Calculated properties

| formula | space group | functional | free-carrier plasma energy [eV] |
|---|---|---|---|
| trigonal ZnHf2S4 | P-3m1, #164 | r2SCAN, from the optical spectrum | 3.06 |